According to transition-state theory on rev-vdW-DF2//r2SCAN+rVV10 (no better than guessing on published processes), the initial uptake of bis(ethylcyclopentadienyl)ruthenium after the inhibitor (dimethylamino)trimethylsilane (100 Pa; a layer with a one-molecule gap in each cell wherever it stays, which leaves SiOCH with none) on Cu2O(100) with 5.6 bridging OH per nm² (a model of copper's native oxide) versus methylated amorphous SiO2 (a model of SiOCH), with 2.8 Si-CH3 and 1.4 OH per nm² (precursor at 10 Pa) (remark: this method missed its lab check on sticking probabilities; first steps on ideal surfaces, not a film's selectivity; one patch of a glass that a learned potential made; the limits are for a further step that takes 1 s or no time; the slab may have a lower form; this approach missed its lab check on selectivity; uptake on SiOCH may be too high; uptake on oxidised Cu is rough) has a lower limit of log10 of the uptake rate on oxidised Cu over that on SiOCH (150 °C) of 1.3 and a upper limit of log10 of the uptake rate on oxidised Cu over that on SiOCH (150 °C) of 4.3.